AsEuKO4 [P2_1/m, #11] by DFT-r2SCAN -> volume 17.4 Å³ per atom
Co2LaRu [R3m, #160] by DFT-r2SCAN -> formation energy -0.02 eV per atom
Ir3Ru5 [Pmm2, #25] by DFT-r2SCAN -> plasma frequency 7.34 eV, rms Fermi velocity 6.03 ×10⁵ m/s, resistivity times mean free path 5.83 ×10⁻¹⁶ Ω m², lowest plasma frequency 6.86 eV, highest plasma frequency 7.99 eV, resistivity times mean free path along best axis 5.09 ×10⁻¹⁶ Ω m²
CHLiO2 [C2/c] by r2SCAN+rVV10 shifted to the HSE06 gap -> refractive index at long wavelengths 1.47, electronic permittivity 2.15, refractive index at 589 nm 1.48, birefringence at long wavelengths 0.033, birefringence at 589 nm 0.034, Abbe number 55
AlCu3Pd12 [P4/mmm, #123] by DFT-r2SCAN -> interband ε2 (0.5 eV) 82, interband ε2 (0.75 eV) 47, interband ε2 (1 eV) 35, interband ε2 (1.25 eV) 27, interband ε2 (1.5 eV) 24, interband ε2 (2 eV) 17
Br4CsLiPb [P2_1/m, #11] by r2SCAN+rVV10 shifted to the HSE06 gap -> onset of direct absorption at 1 per μm 4.43 eV, calculated onset above band gap 0.05 eV, onset of direct absorption at 10 per μm 4.71 eV, direct absorption at 589 nm 0.00 per μm, efficiency of an ideal solar cell 0.5 μm thick by direct absorption 0.0 %
BiC2SbY4 [P-6m2, #187] by DFT-r2SCAN -> mean Bader basin volume (Y) 15.6 Å³, mean Bader basin volume (C) 21.1 Å³, mean Bader basin volume (Bi) 38.6 Å³, mean Bader basin volume (Sb) 36.5 Å³
Ni2O10P3 [P2_1/m, #11] by r2SCAN+U -> electron density of states mass 11 m_e, effective density of conduction states at 300 K 9.3e+20 per cm³, distance to the next conduction band of its spin 0.00 eV, hole mass 8.4 m_e, hole density of states mass 10 m_e, effective density of valence states at 300 K 7.9e+20 per cm³